{"compound": "cubic OTiZr3", "space_group": "Pm-3m", "method": "r2SCAN+DMFT at 600 K with a fixed double counting, paramagnetic", "DMFT spectral gap in the paramagnetic state [eV]": 0.0, "ratio of the DMFT effective mass to the band mass": 1.08, "γ_DMFT per f.u. [mJ/(mol K²)]": 10.0, "instantaneous local moment (DFT+DMFT) [μ_B]": 1.601, "long-time local moment from DMFT [μ_B]": 0.18}